DFT results

Q: What does r²SCAN give for orthorhombic InN4TaZn2 [#31] (evaluated at temperature T = 300 K)?
A: The median phonon MFP for thermal transport is 180 nm, the median v_g of heat-carrying phonons is 2.6 km s⁻¹ and the median lifetime of heat-carrying phonons is 57 ps.

Q: What does r2SCAN+rVV10 give for monoclinic Au2InTe3 [#9] (evaluated at temperature T = 300 K)?
A: The median phonon MFP for thermal transport is 54 nm, the median v_g of heat-carrying phonons is 1.3 km s⁻¹ and the median lifetime of heat-carrying phonons is 40 ps.

Task: estimate the r2SCAN+U result for tetragonal AuFeO4 [#109] (evaluated at temperature T = 300 K).
Answer: median phonon MFP for thermal transport 59 nm, median v_g of heat-carrying phonons 3.2 km s⁻¹ and median lifetime of heat-carrying phonons 15 ps

Task: estimate the r²SCAN result for orthorhombic BaSi2 (evaluated at temperature T = 300 K).
Answer: median phonon MFP for thermal transport 34 nm, median v_g of heat-carrying phonons 2.2 km s⁻¹ and median lifetime of heat-carrying phonons 15 ps